GGA-PBEsol predicts that lead replacing silver (Pb_Ag) in Co2AgS4 (space group I4_1/amd) (1/4 substitution) has a density of states within about 0.4 eV of the Fermi energy of 0.397 states/eV per atom. PBEsol+DMFT predicts that Pt7Pd2 (space group P-31m) has a largest long-lived d-shell local moment in the paramagnetic state of 0.094 μ_B, an instantaneous d-shell moment (maximum over sites) of 0.769 μ_B and a mass enhancement factor of 1.033. r²SCAN predicts that SnGePbSi5 (space group Cm) has a lattice parameter along the a axis of 8.137 Å, a lattice constant b of 8.211 Å and a c of 5.793 Å. vdW-DF-cx predicts that gold replacing silver (Au_Ag) in Ni4AgIn (space group F-43m) (1/4 substitution) (remark: not the ground state; doubtful) has a density of states within about 0.4 eV of the Fermi energy of 1.058 states/eV per atom.